Compound & Space group & System & Method & Remark & Result \\
\hline
RbLiTe & P4/nmm & neutral Te vacancy, 48-atom cell & HSE06 & - & average outward relaxation of the first-neighbor shell around the defect 0.017 Å; maximum host-atom displacement Δr_max 0.034 Å \\
CuSc6SeTe & P-6 & - & MACE-MPA-0 (machine-learned potential) & - & incompressibility 70 GPa \\
Ge2Mg6Sr & P4/mmm & As on the Ge site (As_Ge), site fraction 1/8 & r²SCAN+SOC & - & mean density of states in a window of roughly ±0.4 eV centred on E_F 0.310 states/eV per atom \\
RhPoBr & C2/m & sheet, 1 layer & optB88-vdW & - & heat of formation -0.33 eV/atom \\
AuFePt2 (11-20) surface & R-3m & 6.9 Å thick layer & PBEsol & - & mean density of states in a window of roughly ±0.2 eV centred on E_F 0.803 states/eV per atom; spin polarisation near the Fermi level -25.04 %; max. atomic spin moment m_s 3.172 μ_B \\
C2Ge3La2SiTa4 & I4mm & - & r²SCAN & - & volume 18.0 A^3/atom \\
B2Ir5Mg2Zn & P4/mbm & Pd on the Ir site (Pd_Ir) (14-fold site), site fraction 1/20 & HSE06 & - & mean density of states in a window of roughly ±0.4 eV centred on E_F 0.229 states/eV per atom \\
Sb2Se2SnTe3 & P1 & - & MS-B86bl & - & reciprocal of the direction-averaged inverse hole effective mass 0.766 m₀ \\
C11b AlCr2 & - & W on the Cr site (W_Cr), site fraction 1/18 & PBEsol & - & mean density of states in a window of roughly ±0.4 eV centred on E_F 0.776 states/eV per atom \\
Co8Ir5Rh & C2 & - & r²SCAN & - & mean density of states in a window of roughly ±0.4 eV centred on E_F 1.051 states/eV per atom; spin polarisation near the Fermi level -38.15 %; max. atomic spin moment m_s 2.105 μ_B \\
AgCr4S8Zn & F-43m & vanadium on the Cr site, 12.5% V-doped & PBEsol & - & mean density of states in a window of roughly ±0.4 eV centred on E_F 0.350 states/eV per atom; spin polarisation near the Fermi level 79.60 %; total spin moment per cell 20.97 μ_B; max. atomic spin moment m_s 2.680 μ_B \\
Ba2SrMgO & P4/mmm & K substituting for Ba, 1 in 12 & MS-PBEl & - & mean density of states in a window of roughly ±0.4 eV centred on E_F 0.728 states/eV per atom \\
HLuOSe (100) surface & P2_1/m & 5.1 Å thick layer & PBEsol & - & ionization potential (IP) 5.32 eV \\
Mg3Se2Te & Cm & - & HSE06 & - & calculated band gap 2.49 eV \\
Ba3GeO & Pm-3m & - & r²SCAN & - & polycrystalline shear modulus in the Voigt-Reuss-Hill approximation 27.87 GPa; VRH-averaged elastic modulus E 68.53 GPa; c11 83.50 GPa; c12 21.55 GPa; c44 25.98 GPa; Voigt-Reuss-Hill Poisson ratio ν_VRH 0.229 \\
sillimanite (Al2SiO5) & Pnma & Cu substituting for Al (6-fold site), 1 in 8 & MGGAC & - & total spin moment per cell 2.004 μ_B; max. atomic spin moment m_s 1.124 μ_B \\
BaBiSbZn & C2/m & neutral interstitial C (C_i), 32-atom cell, μ_i = μ_i(pure element) & optB88-vdW & doubtful: it includes the strain energy of another functional's geometry & E_form 4.38 eV \\
Ag2PdO2 & C2/m & - & HSE06 & - & heat of formation -0.19 eV/atom \\
ScHfCu & P4/nmm & (100) surface, 7.8 Å film & r²SCAN & - & average nearest-neighbor distance 2.731 Å; vertical distance between the film's topmost and bottommost nuclei 6.234 Å; minimum distance between any two atoms 2.673 Å \\
Ge2RhYZn (100) surface & I-4m2 & 8.0 Å thick layer & rMS-RPBEl & - & work function 3.55 eV \\
HfN4Sc4 (10-11) surface & R-3m & 8.2 Å thick layer & r²SCAN & - & mean density of states in a window of roughly ±0.2 eV centred on E_F 0.390 states/eV per atom \\
Heusler Ag2InY (110) surface & - & 4.9 Å thick layer & MS-PBEl & - & calculated band gap 0.00 eV \\
As4BaCo6 & I4/mmm & - & r²SCAN & - & volume 15.6 A^3/atom \\
BaScSi & P4/nmm & Pb substituting for Si, 1 in 8 & r²SCAN & - & lattice parameter a 4.878 Å; cell length c 7.540 Å; average distance from the impurity site to the 4 nearest atoms 2.985 Å; relative variation of the volume per atom 2.419 % \\
Sr6Hg4SnGe3 & C2 & - & PBEsol & - & ρ 6.558 g/cm3; average nearest-neighbor distance 2.973 Å; lattice parameter a 6.543 Å; unit-cell parameter b 19.70 Å; cell length c 6.543 Å; conventional unit cell angle β 92.01 degrees \\
YCuMoWO8 & P1 & - & mBJ & - & conduction-band effective mass 2.30 m₀ \\
Sn6V6Y & P6/mmm & Ga on the Sn site (Ga_Sn) (6-fold site), site fraction 1/18 & r²SCAN+SOC & - & mean density of states in a window of roughly ±0.4 eV centred on E_F 0.583 states/eV per atom \\
Mg2Pb2Se3Te & P1 & neutral Mg vacancy (V_Mg) (next to 4 Se and 2 Te), 32-atom simulation cell & HSE06 & - & calculated largest energy gap near the Fermi level 1.578 eV; calculated electronic gap between occupied and empty levels 0.000 eV \\
GeS & P63mc & sheet, 1 layer & LDA & - & heat of formation -0.19 eV/atom \\
MgMnO6PbZn & R3 & - & HLE16 & - & max. atomic spin moment m_s 3.455 μ_B \\
LaScTa2O8 & P2 & - & MACE-MPA-0 (machine-learned potential) & - & shear sound speed (polycrystalline) 2.449 km s⁻¹; elastic Debye temperature θ_D 347.6 K \\
In2O5V (001) surface & Cmcm & 5.1 Å thick layer & PBEsol+DMFT & - & largest persistent d-electron local moment in the paramagnet 0.912 μ_B; max. instantaneous d moment 1.548 μ_B \\